HISS+SOC gives a (10-10)-oriented slab of Sn₂Pd₆Si (about 12 Å thick (on the ordered crystal's own axes), with Ni for the outermost Pd) a calculated energy band gap of 0.00 eV.

r²SCAN predicts that a neutral ruthenium-on-platinum antisite defect in Pt₂RuSc₃ (P4/mmm, no. 123) (24-atom cell, from the pure elements) (remark: doubtful) has a ΔEf of 1.18 eV.

HSE06 predicts that a neutral vacancy on the nickel sublattice (site 4 of 4) in Ni₈Zr₃Mg (Cm, no. 8) (36-atom cell) has a DOS near EF (about ±0.4 eV) of 0.533 states/eV per atom.

MS1 predicts that a neutral vacancy on the mercury sublattice in Hg₂Rh (P4/mmm, no. 123) (24-atom cell, Rh-rich) (remark: doubtful: it includes the strain energy of another functional's geometry) has a ΔEf of 1.92 eV.